DFT results

In the lab, ZnGa2Se4 (I-4) shows a band gap of 2.2 eV (defect chalcopyrite, 298 K, approximate). defect chalcopyrite ZnGa2Se4 [I-4] was studied in HSE, where its theoretical band-gap energy equals 2.57 eV. Within r²SCAN+U, Fe<sub>2</sub>O(AsO<sub>4</sub>) [C2/c] is found to have an average volume per atom of 12.1 Å^3/atom.